First-principles data

* Cs3F5Pd (No. 127): hybrid DFT (HSE06) calculated E_gap 4.71 eV
* CsLi2BaBr5 (P4/mmm): hybrid DFT (HSE06) calculated E_gap 5.43 eV
* CsRu(SO4)2 (C2/m): hybrid DFT (HSE06) calculated E_gap 2.40 eV
* AuLa5Sn2 (No. 55): DFT (r2SCAN) calculated E_gap 0.00 eV
* FeIr2 (No. 12): hybrid DFT (HSE06) calculated E_gap 0.00 eV
* hexagonal-diamond Ge (P63/mmc): hybrid DFT (HSE06) calculated E_gap 0.39 eV
* N4TaY3 (No. 65): hybrid DFT (HSE06) calculated E_gap 0.00 eV
* K3TeO3F3 (R3): DFT (r2SCAN) calculated E_gap 3.55 eV
* Ba2Al2O5 (Imma): GW (G0W0@r²SCAN) calculated E_gap 4.84 eV
* SrPd3Si2 (P6/mmm): hybrid DFT (HSE06) calculated E_gap 0.00 eV
* CaGaIO6 (No. 163): hybrid DFT (HSE06) calculated E_gap 4.72 eV
* half-Heusler FeTeZr: hybrid DFT (HSE06) calculated E_gap 1.78 eV